Simulation summary

When substitutional antimony on an tungsten site in a-WSi2 (mean over sites) is calculated with r²SCAN (remark: not checked against measurements; a learned potential made the glass; some hops differ from the host atom's; sites were chosen for an easy hop of the host's atom), the binding energy to a neighbouring W vacancy (positive if they attract) is 1.10 eV and the activation energy of the vacancy hop relative to W's own (barrier difference less binding) is -2.22 eV.